## α-GaN, Be–Mg complex (Be(Ga)–Mg(Ga)), charge -1, spin 1/2, about C1 symmetry, nucleus: N with 1 Be at 1.83 Å and 3 Ga at 1.94 to 1.96 Å, 2.79 Å from the atom with the most spin
HSE06 hybrid DFT results
remark: the sign means little, as η is near 1
quadrupole coupling eQVzz/h of ¹⁴N: -0.65 MHz
field-gradient asymmetry η: 0.98

## wurtzite AlN, Sc–Zr complex (Sc(Al)–Zr(Al)), charge -1, spin 1, about Cs symmetry, nucleus: N with 2 Al at 1.80 Å, 1 Zr at 2.09 Å and 1 Sc at 2.12 Å, 2.09 Å from the atom with the most spin
PBEsol on HSE06 geometries results
remark: the sign means little, as η is near 1
quadrupole coupling eQVzz/h of ¹⁴N: -0.60 MHz